Calculated properties

* PtRh₂Co in I-4m2: r²SCAN lowest optical phonon at the zone centre (negative if imaginary) 144.0 cm⁻¹
* Hg₂Li₂PSb in R3m: TM density of states within about 0.2 eV of the Fermi level 0.069 states/eV per atom
* HfTi2N2 in Immm, at 5 GPa: PBEsol volume 11.8 Å³/atom
* GaAlSb₂O₈ in P2: r2SCAN+D3(BJ) (remark: doubtful: it includes the strain energy of another functional's geometry) energy of mixing from AlSbO4 and GaSbO4 in the P2/c structure 3.327 meV/atom
* CuRuNbHf in Pmmm: r2SCAN+rVV10 density of states within about 0.2 eV of the Fermi level 0.543 states/eV per atom, mean Fermi velocity 4.798 10⁵ m/s
* VAuO₃ in R-3: r²SCAN energy of formation -1.53 eV/atom
* Pt₇Mn in Fm-3m: TPSS (remark: not the ground state) net moment 0.67 μB/atom
* GaAuNi₂ in P4/mmm: PBEsol elastic Debye temperature 352.5 K
* CaCdOSe in P63mc: MACE-MPA-0+D3(BJ) (machine-learned potential) (remark: without LO-TO splitting) top optical phonon 532 cm-1
* SnSiO4 in I-4: HSE06 lattice constant a 5.315 Å, lattice constant c 7.834 Å, density 3.163 g/cm³, mean distance to the nearest neighbour 1.672 Å
* Al₃GaSc₂ in R-3m: HSE06 density of states within about 0.2 eV of the Fermi level 0.420 states/eV per atom
* V₂FeS₆ in C2/m: HSE06+D3(BJ) calculated band gap 0.00 eV